Simulation summary

## antipolar Pbca phase of HfO2 with 12.5% Ti substitution on the cation sublattice, 0% biaxial strain relative to the polar phase's (001) plane, lowest-energy orientation for this phase, one Hf28Ti4O64 SQS cell
r²SCAN+rVV10 results
effective coordination number of Ti: 6.5
mean bond length of Ti: 2.046 Å
effective coordination number of Hf: 6.9
mean bond length of Hf: 2.133 Å
effective coordination number of O: 3.4
mean bond length of O: 2.118 Å

## perovskite (BaTiO3)_8 containing 1 substitutional C at Ti positions, R3m phase, no external stress
r²SCAN+rVV10 results
remark: not checked against measurements; functionals give different forms of the perovskite cell
effective coordination number of Ti: 4.7
largest displacement of Ti from its ideal site: 0.28 Å
mean bond length of C: 1.291 Å
shortest bond of C: 1.291 Å
effective coordination number of C: 3
largest displacement of C from its ideal site: 1.09 Å

## rock-salt MgO with 2 Ti for Mg and 2 Mg vacancies in 16 formula units, lowest arrangement found, stress-free, space group C2/m
r²SCAN+rVV10 results
remark: not checked against measurements
effective coordination number of Ti: 5.7
largest displacement of Ti from its ideal site: 0.08 Å
largest displacement of O from its ideal site: 0.24 Å